r2SCAN+D3(BJ) gives the (001) surface of CdAs2 (P41212) (15.4 Å film) an EA of 3.34 eV.
r2SCAN meta-GGA predicts that INaO6Pd(11-20) (#149) (t_film = 5.1 Å) has an EA of 6.95 eV.
WC predicts that Bi2Mg2Sr(110) (#12) (t_film = 9.0 Å) has an EA of 3.65 eV.
TASK predicts that CdCl6SbTl(11-20) (#149) (t_film = 10.2 Å) has an EA of 3.07 eV.
DFT (PBEsol) gives a nanosheet of ordered PbS0.5Te0.5 (remark: doubtful: it relaxed to a cell whose proportions differ from the given one's by over 8%) an EA of 3.24 eV.
DFT-LDA predicts that As3GaIn4Sb2(11-20) (#160) (t_film = 4.4 Å) has an EA of 3.85 eV.
TASK gives the (110) surface of SnSiGe2 (Imm2) (7.8 Å film, hydrogen-capped) an EA of 2.74 eV.
HSE06 hybrid DFT predicts that BaCl4Pd(010) (#60) (t_film = 12.4 Å) has an EA of 3.74 eV.
BEEF-vdW predicts that the (100) surface of MgCd4Se5 (I-4) (9.6 Å film) has an EA of 4.90 eV.
HSE06@PBE predicts that Pb4SSe2Te(001) (#12) (t_film = 14.2 Å) has an EA of 3.99 eV.
HSE06 hybrid DFT predicts that the (100) surface of Cu2InAlSe4 (I-42m) (11.3 Å film) has an EA of 3.94 eV.
HSE06 hybrid DFT gives Ca3CrN3(001) (#63) (t_film = 7.5 Å) an EA of 2.16 eV.
HSE06 hybrid DFT gives a nanosheet of S2Se6Sn3Ti an EA of 5.69 eV.
DFT (PBEsol) gives the (010) surface of TlFeBr3 (Pnma) (3.8 Å film) an EA of 4.48 eV.
HSE06 hybrid DFT predicts that K3NbO2S2(110) (#42) (t_film = 10.3 Å) has an EA of 2.34 eV.
vdW-DF2 gives Rb2Te5(001) (#12) (t_film = 10.2 Å) an EA of 3.00 eV.
DFT (PBEsol) predicts that NaRbSe(100) (#129) (t_film = 7.2 Å) has an EA of 2.24 eV.
DFT (PBEsol) gives Ge3Se3SnTe(11-20) (#160) (t_film = 6.1 Å) an EA of 4.27 eV.
BEEF-vdW predicts that As3Ga2In3Sb2(010) (#44) (t_film = 8.7 Å) has an EA of 4.34 eV.
HSE06 hybrid DFT gives the (100) surface of Rb2GeClBr3 (Immm) (5.2 Å film) an EA of 2.58 eV.
r2SCAN meta-GGA gives F6MoSr(110) (#87) (t_film = 8.7 Å) an EA of 4.92 eV.
r2SCAN meta-GGA predicts that N substituting for O (next to 2 Mn and 1 Pd) in a sheet of MnPdO4 (1 in 24) (remark: not the ground state; doubtful) has an EA of 6.84 eV.
HSE12+SOC gives PbTe4Y2(001) (#12) (t_film = 6.8 Å) an EA of 5.23 eV.
DFT (PBEsol) gives AlB2GaP4(010) (#8) (t_film = 8.7 Å) an EA of 4.78 eV.